{"formula": "2H-WS2", "sg": "P63/mmc", "lab value": "band gap = 1.32 eV (indirect, bulk)", "xc": "rev-vdW-DF2", "computed VBM–CBM gap [eV]": 0.96}